Computed values

[r²SCAN] wurtzite AlN with Zr on 6.25% of the cation sites and compensating vacancies on 2.08% of the cation sites, (0001) film at -2% biaxial strain, one quasi-random Al44Zr3N48 cell, uniform polarization reversal through the layered hexagonal structure (remark: not checked against measurements): switching barrier = 476.8 meV per formula unit, energy of the reversed state relative to the start, with the dopants left in place = 0.2 meV per formula unit, spontaneous polarization (half the charge switched along c) = 136.4 μC/cm²
[r²SCAN] wurtzite ZnO with Hf on 4.17% of the cation sites and compensating vacancies on 4.17% of the cation sites, stress-free, one quasi-random Zn44Hf2O48 cell, uniform polarization reversal through the layered hexagonal structure (remark: not checked against measurements): switching barrier = 80.5 meV per formula unit, energy of the reversed state relative to the start, with the dopants left in place = 13.7 meV per formula unit, spontaneous polarization (half the charge switched along c) = 76.6 μC/cm²
[GGA-PBEsol] La- and Nb-codoped o-HfO2 (Pca2₁), La at 6.25% and Nb at 6.25% of the cation sublattice, (001) thin film, in-plane biaxial strain +2%, one Hf28La2Nb2O64 quasirandom supercell, homogeneous ferroelectric switching along the polar/spacer layer-exchange path (remark: not checked against measurements): switching barrier = 9.5 meV per formula unit, energy of the reversed state relative to the start, with the dopants left in place = -3.2 meV per formula unit, spontaneous polarization (half the charge switched along c) = 43.9 μC/cm²
[DFT-LDA] polar orthorhombic ZrO2 (S.G. 29, Pca21), 1.56% O site vacancies, uncompensated, (111)-oriented film under -2% in-plane biaxial strain, Zr32O63 cell, homogeneous switching through the tetragonal structure (remark: not checked against measurements): switching barrier = 31.4 meV per formula unit, energy of the reversed state relative to the start, with the dopants left in place = -1.6 meV per formula unit, spontaneous polarization (half the charge switched along c) = 61.8 μC/cm²
[r2SCAN+rVV10] vacancy-compensated Y-doped Pca2₁ HfO2, Y on 6.25% of cation sites and vacancies on 1.56% of O sites, ε = +2% (biaxial), (001) film, Hf30Y2O63 SQS supercell, uniform P reversal, oxygen moving across the cation planes via a Pbcm structure (remark: not checked against measurements): switching barrier = 167.9 meV per formula unit, energy of the reversed state relative to the start, with the dopants left in place = 3.9 meV per formula unit, spontaneous polarization (half the charge switched along c) = 69.9 μC/cm²
[DFT-LDA] wurtzite Al0.67Sc0.33N with substitutional Ti (8.33% of cations) and substitutional C (8.33% of anions), zero stress, single Al28Sc16Ti4C4N44 SQS, homogeneous polarization switching via the nonpolar h-BN-like phase (remark: not checked against measurements): switching barrier = 27.0 meV per formula unit, energy of the reversed state relative to the start, with the dopants left in place = 21.2 meV per formula unit, spontaneous polarization (half the charge switched along c) = 90.0 μC/cm²
[r²SCAN] cation–anion codoped Pca2₁ HfO2 (Gd on 12.5% of cation sites, F on 6.25% of anion sites), fully relaxed, one Hf28Gd4O60F4 SQS, uniform shift-across (SA) switching path through Pbcm, O passing through the cation planes (remark: not checked against measurements): switching barrier = 160.2 meV per formula unit, energy of the reversed state relative to the start, with the dopants left in place = 12.4 meV per formula unit, spontaneous polarization (half the charge switched along c) = 64.3 μC/cm²
[HSE06 on r2SCAN+rVV10 geometries] vacancy-compensated Ba-doped Pca2₁ Hf0.5Zr0.5O2, Ba on 3.12% of cation sites and vacancies on 1.56% of O sites, (001) thin film, in-plane biaxial strain 0%, one Zr16Hf15BaO63 quasirandom supercell, homogeneous ferroelectric switching along the polar/spacer layer-exchange path (remark: not checked against measurements): switching barrier = 58.7 meV per formula unit
[r²SCAN] wurtzite GaN with 8.33% Be and 8.33% Si on the cation sublattice, stress-free, single Ga40Be4Si4N48 special quasirandom structure, lowest-barrier path found without constraints for polarization reversal in 48 formula units (remark: not checked against measurements): switching barrier = 99.1 meV per formula unit
[HSE06 on r2SCAN+rVV10 geometries] vacancy-compensated Ca-doped Pca2₁ Hf0.5Zr0.5O2, Ca on 6.25% of cation sites and vacancies on 3.12% of O sites, (001) thin film, in-plane biaxial strain +2%, one Hf15Zr15Ca2O62 quasirandom supercell, homogeneous ferroelectric switching along the polar/spacer layer-exchange path (remark: not checked against measurements): switching barrier = 26.2 meV per formula unit
[r²SCAN] vacancy-compensated La-doped Pca2₁ HfO2, La on 6.25% of cation sites and vacancies on 1.56% of O sites, (111) thin film, in-plane biaxial strain 0%, one Hf30La2O63 quasirandom supercell, homogeneous ferroelectric switching along the polar/spacer layer-exchange path (remark: not checked against measurements; another path to the same state is lower): switching barrier = 65.7 meV per formula unit
[HSE06 on r2SCAN+rVV10 geometries] vacancy-compensated Tb-doped Pca2₁ ZrO2, Tb on 6.25% of cation sites and vacancies on 1.56% of O sites, stress-free, single Zr30Tb2O63 special quasirandom structure, lowest-barrier path found without constraints for polarization reversal in 32 formula units (remark: not checked against measurements): switching barrier = 16.0 meV per formula unit
[HSE06 on r2SCAN+rVV10 geometries] vacancy-compensated Sc-doped Pca2₁ Hf0.5Zr0.5O2, Sc on 12.5% of cation sites and vacancies on 3.12% of O sites, (001) epitaxial film, -2% biaxial strain, alloy modeled by one Hf14Zr14Sc4O62 SQS, polarization reversal of 32 formula units along the lowest path found without constraints (remark: not checked against measurements; the polar phase is strongly distorted): switching barrier = 18.4 meV per formula unit
[GGA-PBEsol] Hf0.5Zr0.5O2 in the polar orthorhombic Pca2_1 phase, (011) thin film, in-plane biaxial strain -3%, one Hf16Zr16O64 quasirandom supercell, homogeneous ferroelectric switching along the polar/spacer layer-exchange path (remark: not checked against measurements): switching barrier = 39.9 meV per formula unit, spontaneous polarization (half the charge switched along c) = 59.1 μC/cm²
[r²SCAN] La- and Ta-codoped o-Hf0.5Zr0.5O2 (Pca2₁), La at 6.25% and Ta at 6.25% of the cation sublattice, film orientation (001), biaxial strain 0%, one Hf14Zr14La2Ta2O64 SQS, switching path: uniform, via tetragonal (remark: not checked against measurements; probably an upper bound): switching barrier = 41.7 meV per formula unit
[GGA-PBEsol] w-BeO:Zn with Zn at 4.17% of cation sites, stress-free, single Be46Zn2O48 special quasirandom structure, lowest-barrier path found without constraints for polarization reversal in 48 formula units (remark: not checked against measurements): switching barrier = 54.9 meV per formula unit